Simulation summary

| Crystal | Case | Method | Remark | A_iso(¹⁷⁷Hf) [MHz] | Axial part (A∥ − A_iso)/2 of the ¹⁷⁷Hf hyperfine tensor [MHz] |
|---|---|---|---|---|---|
| m-hafnia | tungsten incorporated on the hafnium sublattice complexed with tin incorporated on the hafnium sublattice (W(Hf)–Sn(Hf)), charge 0, spin 1, about C1 symmetry, nucleus: Hf with 7 O at 2.05 to 2.24 Å, 3.56 Å from the atom with the most spin, mean of 2 alike | PBEsol on HSE06 geometries | hardly checked against measurements for such a metal; the isotropic part lacks core polarization | 5.42 | 0.23 |